First-principles data

Q: What does GGA-PBEsol give for a neutral Au vacancy defect in Au1 In1 Pd2 (space group P4/mmm, no. 123) (simulation box of 32 atoms)?
A: The density of states within about 0.4 eV of the Fermi level is 0.269 states/eV per atom.

Task: estimate the GGA-PBEsol result for a neutral Pt vacancy defect in Cu2 Ni1 Pt1 (space group P4/mmm, no. 123) (simulation box of 32 atoms).
Answer: density of states within about 0.4 eV of the Fermi level 1.302 states/eV per atom, net spin moment of the cell 0.004 μB and largest spin moment on one atom 0.001 μB

Task: estimate the LDA result for a neutral Mg vacancy defect (site 1 of 3) in Bi1 Mg5 Rh6 (space group C2/m, no. 12) (simulation box of 36 atoms).
Answer: density of states within about 0.4 eV of the Fermi level 0.517 states/eV per atom

Task: estimate the r²SCAN result for a neutral P self-interstitial in B1 P1 Pt6 Sr2 (space group R-3m, no. 166) (simulation box of 30 atoms).
Answer: density of states within about 0.4 eV of the Fermi level 0.366 states/eV per atom

Q: What does r²SCAN give for Bi on the Hf site in Hf2 N3 Sc1 (space group P-3m1, no. 164) (site fraction 1/8)?
A: The density of states within about 0.4 eV of the Fermi level is 0.246 states/eV per atom.

Task: estimate the optB88-vdW result for Mo1 Ta3 W2 (space group Pm, no. 6).
Answer: density of states within about 0.4 eV of the Fermi level 0.750 states/eV per atom

Task: estimate the HSE result for Mg4Ta3TiN8 (space group R-3m).
Answer: density of states within about 0.4 eV of the Fermi level 0.212 states/eV per atom

Q: What does r²SCAN give for Al1 N2 Zr3 (space group P63/mmc, no. 194)?
A: The density of states within about 0.4 eV of the Fermi level is 0.412 states/eV per atom.